Computed values

transition-state theory on optB88-vdW//r²SCAN+rVV10 gives SiH3(NSi2H6) adsorbed on a full inhibitor layer of aniline (bound by aniline → C6H6N* + ½ H2; 4.5 per nm²), less one molecule per cell, on clean TiN(100) (1.78 nm² supercell, gas pressure 10 Pa) (remark: not checked against measurements; with estimated vibrations) a log₁₀ of the equilibrium fractional surface coverage of the undissociated molecule at 250 °C, reactions excluded of -4.7.
r²SCAN+rVV10 predicts that tetraisopropoxohafnium adsorbed on a full inhibitor layer of (dimethylamino)trimethylsilane (bound by SiMe3(NMe2) + H* → SiC3H9* + C2H7N; 2.5 per nm²) on OH-terminated amorphous HfO2 (6.7 OH nm⁻²) (1.19 nm² surface unit cell) (remark: not checked against measurements; crowded by its periodic images; one patch of a glass that a learned potential made) has a molecular adsorption energy, E(surface + molecule) − E(surface) − E(molecule) of -1.06 eV.
transition-state theory on r²SCAN+rVV10 predicts that the reaction Ru(PhEt)(Et-chd) → RuC16H22(H)* (in which its Ru-C bond parts, with what it took from the surface in brackets; Ru(PhEt)(Et-chd) = (1-ethyl-1,4-cyclohexadiene)(ethylbenzene)ruthenium) on (101) face of α-cristobalite (SiO2) bearing 4.9 silicon–hydrogen bonds per square nanometer (1.63 nm² supercell, gas pressure 10 Pa) (remark: this method missed its lab check on sticking probabilities; a lower path may exist; the product can fall back, so it assumes a further step that takes 1 s; with estimated vibrations) has a lg(r_net / s⁻¹) per site, competing pathways excluded, T = 150 °C of -12.7, a lg(r_net / s⁻¹) per site, competing pathways excluded, T = 250 °C of -10.4, a lg(r_net / s⁻¹) per site, competing pathways excluded, T = 350 °C of -9.6 and a lg(r_net / s⁻¹) per site, competing pathways excluded, T = 450 °C of -10.0.
optB88-vdW//r²SCAN+rVV10 gives the reaction [C4H9S]* + WF6 → F* + [C4H9S]WF5* at a full inhibitor layer of butanethiol (bound by BuSH → C4H9S* + ½ H2; 6.1 per nm²), less one molecule per cell, on clean W(110) (1.48 nm² surface unit cell) (remark: not checked against measurements; from a constrained structure, not a true saddle; the reference layer relaxed to a lower form) an E_TS relative to the separated reactants of -0.92 eV and an activation barrier relative to the adsorbed state of 0.83 eV.
transition-state theory on r²SCAN+rVV10 predicts that the reaction MoCl5 → MoCl4* + Cl* at a full inhibitor layer of butanethiol (bound by BuSH → C4H9S* + ½ H2; 5.6 per nm²), less one molecule per cell, on clean Cu(110) (1.08 nm² supercell, gas pressure 10 Pa) (remark: not checked against measurements; from a constrained structure, not a true saddle; the inhibitors move aside, over an unknown barrier; the top may be a constrained point on the way into the layer; with estimated vibrations) has a log10 of the reverse rate constant in s⁻¹ at 400 °C of -3.4 and a log10 of the reaction probability per surface collision at 400 °C of 0.0.
RPBE//r²SCAN+rVV10 gives H2 adsorbed on a full inhibitor layer of pivalic acid (bound by tBuCOOH → C5H9O2* + ½ H2; 3.8 per nm²) on bare Ru(0001) (1.57 nm² cell) (remark: r2SCAN+rVV10 missed its lab check on layers' densities and losses; a bond of the adsorbed molecule is much longer than in the gas) a molecular adsorption energy, E(surface + molecule) − E(surface) − E(molecule) of -0.14 eV.